Crystal  Symmetry  System  Functional  Remark  Emission width at 300 K (electron capture at charge 0) [eV]
Ba$_{2}$FO$_{3}$Sc  #107  K$_{\mathrm{Ba}}$ defect, Wyck. 2a, frac. coords. 0 0 0  r2SCAN with HSE06 band edges  further charges may be stable  0.57